Calculated properties

GGA-PBEsol predicts that LiAg2Br3 (Cmmm, no. 65) has a lowest optical phonon at the zone centre (negative if imaginary) of 27.16 cm⁻¹.
MACE-MPA-0 (machine-learned potential) gives BaThTe4 (C2/m) a lowest optical phonon at the zone centre (negative if imaginary) of 34.29 cm⁻¹.
GGA-PBE gives PtBi2 (I4/mmm) a lowest optical phonon at the zone centre (negative if imaginary) of 32.02 cm⁻¹.
MACE-MPA-0 (machine-learned potential) predicts that CoCuAl2 (Cmme) has a lowest optical phonon at the zone centre (negative if imaginary) of 108.5 cm⁻¹.
Stillinger-Weber (force field) gives Cd4ZnS3Se2 (Imm2, no. 44) a lowest optical phonon at the zone centre (negative if imaginary) of 67.64 cm⁻¹.
SevenNet-0 (machine-learned potential) gives Ti2CuAl3 (Cm, no. 8) a lowest optical phonon at the zone centre (negative if imaginary) of 104.3 cm⁻¹.
PET-MAD-S 1.6 (machine-learned potential) predicts that InAl4P2As3 (R3m) has a lowest optical phonon at the zone centre (negative if imaginary) of 43.77 cm⁻¹.
CHGNet 0.3.0 (machine-learned potential) gives Li2CoTiO4 (C2/m, no. 12) a lowest optical phonon at the zone centre (negative if imaginary) of 74.78 cm⁻¹.